First-principles data

YInV2O8 (space group I-4m2, #119)
functional: r2SCAN
CBM effective mass: 2.20 mₑ